formula & space group & system & theory & shortest Ra···Ra pair distance d_min [Å] \\
\hline
Cu2K4RaRb5Sb4 & Cm & middle pair & GGA-PBEsol & 5.975 \\